Simulation summary

When Sc₄RhGa₃ (P4/mmm, no. 123) is calculated with PET-OMAD-S (machine-learned potential), the lowest optical phonon at the zone centre (negative if imaginary) is 80.14 cm⁻¹.
When TiNb2Mo6 (P-1) is calculated with SevenNet-l3i5 (machine-learned potential), the lowest optical phonon at the zone centre (negative if imaginary) is 97.81 cm⁻¹.
We ran PET-OMAD-S (machine-learned potential) on Ga₄AlP₄As (I4̄m2, no. 119) and found that its lowest optical phonon at the zone centre (negative if imaginary) is 67.12 cm⁻¹.
We ran r2SCAN on CdCoOS (P4/nmm, no. 129) (remark: doubtful) and found that its lowest optical phonon at the zone centre (negative if imaginary) is -751.3 cm⁻¹.
We ran PET-MAD-S 1.6 (machine-learned potential) on Ti₄C₂SbP (P6̄m2, no. 187) and found that its lowest optical phonon at the zone centre (negative if imaginary) is 88.17 cm⁻¹.
When Nb2Ni2GeSi (Pmc21) is calculated with PET-OMat-S (machine-learned potential), the lowest optical phonon at the zone centre (negative if imaginary) is 95.24 cm⁻¹.
We ran PBEsol on MgLaNiAl (Cmc2₁, no. 36) and found that its lowest optical phonon at the zone centre (negative if imaginary) is 87.09 cm⁻¹.
We ran PBEsol on Co₂BiO₆ (P3̄1m, no. 162) and found that its lowest optical phonon at the zone centre (negative if imaginary) is 61.87 cm⁻¹.
When Ni₃AuInBi (P3m1, no. 156) is calculated with PBEsol, the lowest optical phonon at the zone centre (negative if imaginary) is 41.73 cm⁻¹.
When Ti₄WGe₃ (I4/mcm, no. 140) is calculated with PET-OMAD-S (machine-learned potential), the lowest optical phonon at the zone centre (negative if imaginary) is 92.23 cm⁻¹.
When NiCuF₆ (R3̄, no. 148) is calculated with PET-OMat-S (machine-learned potential), the lowest optical phonon at the zone centre (negative if imaginary) is 130.8 cm⁻¹.
When ZrBi (P4/nmm, no. 129) is calculated with SG4, the lowest optical phonon at the zone centre (negative if imaginary) is 67.96 cm⁻¹.
We ran PBEsol on MgZrPdZn (F4̄3m, no. 216) and found that its lowest optical phonon at the zone centre (negative if imaginary) is 107.2 cm⁻¹.
When FeCoNi (P4/mmm, no. 123) is calculated with MEAM (force field), the lowest optical phonon at the zone centre (negative if imaginary) is 81.25 cm⁻¹.
When TiVInC (P6₃mc, no. 186) is calculated with PBEsol, the lowest optical phonon at the zone centre (negative if imaginary) is 67.59 cm⁻¹.
When Rb3RhH6 (Fm-3m) is calculated with PET-OMat-S+D3(BJ) (machine-learned potential), the lowest optical phonon at the zone centre (negative if imaginary) is 78.65 cm⁻¹.
We ran PET-OMat-S (machine-learned potential) on TiCoGe₂ (P4/nmm, no. 129) and found that its lowest optical phonon at the zone centre (negative if imaginary) is 80.63 cm⁻¹.
We ran PET-OMat-S (machine-learned potential) on Ni₃CuAl₃ (R3m, no. 160) and found that its lowest optical phonon at the zone centre (negative if imaginary) is 62.33 cm⁻¹.
We ran PBEsol on Pb₃CdSeTe₃ (Cm, no. 8) and found that its lowest optical phonon at the zone centre (negative if imaginary) is 33.76 cm⁻¹.
We ran r2SCAN on Fe4IrAl5 (P4/mmm) (remark: doubtful: it relaxed to a cell whose proportions differ from the given one's by over 8%) and found that its lowest optical phonon at the zone centre (negative if imaginary) is 77.59 cm⁻¹.
We ran PET-OMat-S (machine-learned potential) on Zr4RuAlC2 (P-6m2) and found that its lowest optical phonon at the zone centre (negative if imaginary) is 52.73 cm⁻¹.
When PbCd₃Se₂Te₂ (Amm2, no. 38) is calculated with PBEsol, the lowest optical phonon at the zone centre (negative if imaginary) is 22.03 cm⁻¹.
When CsCuF₃ (I4/mcm, no. 140) is calculated with PBEsol, the lowest optical phonon at the zone centre (negative if imaginary) is 64.82 cm⁻¹.
We ran MACE-MPA-0 (machine-learned potential) on TaCoCuAl (F-43m) and found that its lowest optical phonon at the zone centre (negative if imaginary) is 123.4 cm⁻¹.